Within LAK on r²SCAN geometries, a Zn atom (bonded to 4 O; 2.97 Å from the defect) at an O vacancy holding two H (charge 0; as two H on metals; the missing O was bonded to 1 In and 2 Zn; nearest metals Zn at 2.0 Å, In at 2.1 Å, Zn at 2.3 Å, In at 3.4 Å and In at 3.4 Å) in amorphous In-Zn oxide (In:Zn = 2:1) (remark: such values missed their lab check; a learned potential made the glass) is found to have a ⁶⁷Zn quadrupole coupling C_Q (eQV_zz/h) of 22.2 MHz.
Within HISS, a vacant O site adjacent to Ge at the Si position (VO–GeSi) in low quartz (SiO$_{2}$) (total magnetic moment 0 μB for q = +2 and 1 μB for q = +1) (remark: one charge is never the lowest (negative U); an unsure charge correction) is found to have a generalised configuration coordinate offset ΔQ between the +2 and +1 charge states of 6.65 amu^½ Å and a maximum ionic displacement between the +2 and +1 charge states of 0.73 Å.
An ordered alloy with yttrium at a site fraction x = 1/16 on the molybdenum sublattice of Mo in Im$\bar{3}$m, no. 229 (charge-neutral Mo$_{15}$Y cell with Pm-3m symmetry) was studied in DFT (r2SCAN), where its mean a-axis lattice parameter in terms of the host cell equals 3.182 Å.
Within r²SCAN on r²SCAN+rVV10 geometries, an N atom (bonded to 2 C and Hf, and to Ta of the surface; one of 2 alike) of intact adsorbed HfCp(NMe2)3 on clean Ta(110) (θ = 0.81 nm⁻²) (remark: partly dissociated, with a bond stretched by over 18%) is found to have a Bader atomic charge q(N) in the electronic ground state of -1.31 e, a Bader atomic charge q(N) in the core-hole final state, hole charge counted of -1.22 e, a ΔN$_{Bader}$ of the adsorbate (core-hole state minus ground state, overestimates charge transfer) of 0.65 and an initial-state N 1s CLS range over like atoms (max − min) of 0.18 eV.